Calculations on bromine trapped by the silicon vacancy in TiSi₂ (Cmcm) (lowest-energy Si site, Br coordinated by 4 Ti and 8 Si) with r2SCAN (remark: not checked against measurements; the lowest interstitial has a host atom off its site, which may take a high barrier to reach; includes the vacancy's move to another kind of site) yield a binding energy E_b between the vacancy and the Br interstitial (zero-point vibrations omitted, positive if binding is favourable) of 4.96 eV and a vacancy trapping energy of interstitial bromine with zero-point correction (positive when trapping is favorable) of 4.96 eV.